amorphous SiO2 with 4.1 OH per nm², tetrakis(dimethylamido)hafnium adsorbed on a full inhibitor layer of butyl(dimethylamino)dimethylsilane (bound by SiMe2(nBu)(NMe2) + H* → SiC6H15* + C2H7N; 2.1 per nm²), 1.45 nm² cell by ωB97M-V//r2SCAN+rVV10 (remark: not checked against measurements; one patch of a glass that a learned potential made; the slab has a lower form) → non-dissociative adsorption energy (negative if bound) -0.92 eV
bare Ru(0001), bis(ethylcyclopentadienyl)ruthenium adsorbed on a full inhibitor layer of butanethiol (bound by BuSH → C4H9S* + ½ H2; 5.7 per nm²), 1.57 nm² cell by rev-vdW-DF2//r2SCAN+rVV10 (remark: not checked against measurements) → non-dissociative adsorption energy (negative if bound) -0.49 eV
a-Al2O3 with a surface OH coverage of 7.2 per nm², Ge2H6 adsorbed, 1.11 nm² cell by r2SCAN+rVV10 (remark: not checked against measurements; includes a surface proton's move; one patch of a glass that a learned potential made; the slab has a lower form) → non-dissociative adsorption energy (negative if bound) -0.64 eV
clean TiN(100), MoOCl4 adsorbed on a full inhibitor layer of butylphosphonic acid (bound by BuPO3H2 → PC4H10O3* + ½ H2; 5.6 per nm²), less one molecule per cell,, 1.78 nm² cell by rev-vdW-DF2//r2SCAN+rVV10 (remark: not checked against measurements; the adsorbed precursor is ionized, so this holds only at about one per cell) → non-dissociative adsorption energy (negative if bound) -1.45 eV